| formula | case | functional | ∠(Cl–Nb–N)_max [degrees] |
|---|---|---|---|
| gaseous NbCl5(py)⁺ | doublet, cation of: pentachloro(pyridine)niobium | ωB97X-D3(BJ) | 172 |